First-principles data

a-InZnO (In:Zn = 1:5), nearest metal to an H on metal at an O vacancy holding one H (charge +1) by LAK on r2SCAN geometries (remark: such values missed their lab check; a learned potential made the glass; some sites include a lasting rearrangement of the glass) -> mean abs(C_Q) of ⁶⁷Zn for 18 sites with Zn as that atom 16.3 MHz, ⁶⁷Zn C_Q magnitude (min of 18 Zn sites) 7.5 MHz, largest absolute ⁶⁷Zn NQCC (C_Q) of 18 sites with Zn in that position 26.1 MHz, SD (1σ) of abs(C_Q) for ⁶⁷Zn over 18 Zn sites 5.0 MHz
amorphous mixed oxide of indium, gallium and zinc in the atomic proportions 2:1:2, metal with a share of the trapped electrons at an O vacancy (charge 0) by HSE06 on r2SCAN geometries (remark: such values missed their lab check; a learned potential made the glass; some sites may ionize in a larger cell; some sites include a lasting rearrangement of the glass) -> mean abs(C_Q) of ⁶⁷Zn for 12 sites with Zn as that atom 26.5 MHz, ⁶⁷Zn C_Q magnitude (min of 12 Zn sites) 11.6 MHz, largest absolute ⁶⁷Zn NQCC (C_Q) of 12 sites with Zn in that position 49.7 MHz, SD (1σ) of abs(C_Q) for ⁶⁷Zn over 12 Zn sites 12.0 MHz, site-averaged magnitude of the ⁷¹Ga NMR quadrupolar coupling C_Q (16 such Ga sites) 19.6 MHz, smallest magnitude of the ⁷¹Ga quadrupole coupling constant C_Q over 16 sites where the metal is Ga 10.8 MHz
amorphous mixed oxide of indium, gallium and zinc in the atomic proportions 1:3:6, nearest metal to an H on metal at an O vacancy holding one H (charge +1) by LAK on r2SCAN geometries (remark: such values missed their lab check; a learned potential made the glass; some sites include a lasting rearrangement of the glass) -> mean abs(C_Q) of ⁶⁷Zn for 9 sites with Zn as that atom 25.1 MHz, ⁶⁷Zn C_Q magnitude (min of 9 Zn sites) 13.6 MHz, largest absolute ⁶⁷Zn NQCC (C_Q) of 9 sites with Zn in that position 58.9 MHz, SD (1σ) of abs(C_Q) for ⁶⁷Zn over 9 Zn sites 14.1 MHz, site-averaged magnitude of the ⁷¹Ga NMR quadrupolar coupling C_Q (13 such Ga sites) 16.1 MHz, smallest magnitude of the ⁷¹Ga quadrupole coupling constant C_Q over 13 sites where the metal is Ga 7.7 MHz
amorphous mixed oxide of indium, gallium and zinc in the atomic proportions 1:3:2, metal atom (of those within 4 Å) whose 1s level changes most at an O vacancy (charge +2) by r2SCAN meta-GGA (remark: such values missed their lab check; a learned potential made the glass; some sites include a lasting rearrangement of the glass) -> mean abs(C_Q) of ⁶⁷Zn for 13 sites with Zn as that atom 36.9 MHz, ⁶⁷Zn C_Q magnitude (min of 13 Zn sites) 8.3 MHz, largest absolute ⁶⁷Zn NQCC (C_Q) of 13 sites with Zn in that position 56.8 MHz, SD (1σ) of abs(C_Q) for ⁶⁷Zn over 13 Zn sites 15.8 MHz, size of the quadrupole coupling C_Q of ⁶⁷Zn, mean over the 4 sites where it's bonded to 3 O 51.3 MHz, size of the quadrupole coupling C_Q of ⁶⁷Zn, mean over the 7 sites where it's bonded to 4 O 28.8 MHz